Task: estimate the r2SCAN+rVV10 result for the cubic actinium(100)/cubic strontium zirconate (100) interface.
Answer: smallest cross-interface atomic separation 2.92 angstrom and potential step due to the interface dipole 1.29 eV

Q: What does r2SCAN+rVV10 give for the cubic silver(100)/orthorhombic Y3GaO6(110) interface?
A: The smallest cross-interface atomic separation is 2.36 angstrom and the potential step due to the interface dipole is 1.20 eV.

Q: What does r2SCAN+rVV10 give for the orthorhombic Ir2Si(100)/orthorhombic barium titanate (100) interface?
A: The smallest cross-interface atomic separation is 2.03 angstrom and the potential step due to the interface dipole is 0.0378 eV.

Task: estimate the r2SCAN+rVV10 result for P42/mnm IrO2(110) on C2/m Lu2Si2O7(010), fit 2.
Answer: smallest cross-interface atomic separation 2.12 angstrom and potential step due to the interface dipole 1.17 eV

Task: estimate the r2SCAN+rVV10 result for Pbcn Mo2C(101) on P-62m CaAgP(0001).
Answer: smallest cross-interface atomic separation 2.31 angstrom and potential step due to the interface dipole 2.09 eV

Task: estimate the r2SCAN+rVV10 result for the cubic tantalum(110)/tetragonal copper gallium diselenide (101) interface.
Answer: smallest cross-interface atomic separation 2.52 angstrom and potential step due to the interface dipole 0.192 eV

Task: estimate the r2SCAN+rVV10 result for the hexagonal SrPd5(10-10)/cubic magnesium oxide (100) interface.
Answer: smallest cross-interface atomic separation 2.29 angstrom and potential step due to the interface dipole 1.34 eV

Task: estimate the r2SCAN+rVV10 result for P63/mmc NiSb(10-10) on P42/nmc ZrO2(001).
Answer: smallest cross-interface atomic separation 2.34 angstrom and potential step due to the interface dipole 0.125 eV

Task: estimate the r2SCAN+rVV10 result for the tetragonal VNi3(112)/monoclinic yttrium oxyorthogermanate (20-1) interface.
Answer: smallest cross-interface atomic separation 1.75 angstrom and potential step due to the interface dipole 1.32 eV

Q: What does r2SCAN+rVV10 give for P63/mmc Re(0001) on Fd-3m Lu2Sn2O7(110)?
A: The smallest cross-interface atomic separation is 2.07 angstrom and the potential step due to the interface dipole is 1.34 eV.

Task: estimate the r2SCAN+rVV10 result for R-3m Bi(0001) on I-42d CuAlS2(110).
Answer: smallest cross-interface atomic separation 2.91 angstrom and potential step due to the interface dipole -0.859 eV

Task: estimate the r2SCAN+rVV10 result for the orthorhombic SRO(101)/cubic magnesium sulfide (100) interface.
Answer: smallest cross-interface atomic separation 2.02 angstrom and potential step due to the interface dipole 0.182 eV